{"compound": "SrBa₇O₈", "space_group": "P6̄m2, hexagonal", "method": "WC", "computed band gap [eV]": 2.47}
{"compound": "PtScLaSi₂", "space_group": "I4̄m2, tetragonal", "method": "PET-MAD-S 1.6 (machine-learned potential)", "elastic constant C44 [GPa]": 47.95, "Poisson's ratio (Hill average)": 0.283, "longitudinal speed of sound in a polycrystal [km/s]": 4.681, "transverse speed of sound in a polycrystal [km/s]": 2.576, "elastic Debye temperature [K]": 315.5}
{"compound": "SnPb6Si", "space_group": "P3m1", "method": "HSE06 hybrid DFT", "bulk modulus [GPa]": 34}
{"compound": "Cu₃Pt", "space_group": "Pm3̄m, cubic", "method": "r2SCAN meta-GGA", "volume [Å³ per atom]": 12.5}
{"compound": "2H-WSe₂", "system": "+2.25% biaxial strain in the (0001) plane", "method": "PET-OMat-S+D3(BJ) (machine-learned potential)", "energy relative to the unstrained cell [meV/atom]": 13.49, "mean in-plane stress, positive in tension [GPa]": 4.666}
{"compound": "CaCP₂", "space_group": "R3̄m, rhombohedral", "method": "PET-MAD-S 1.6 (machine-learned potential)", "volume [Å³ per atom]": 26.8}
{"compound": "Sc3Pd2Zn3", "space_group": "P-62m", "method": "TM", "remark": "doubtful: it includes the strain energy of another functional's geometry", "energy of formation [eV per atom]": -0.50}
{"compound": "VNbF₆", "space_group": "I4/mmm, tetragonal", "method": "WC", "computed band gap [eV]": 0.00}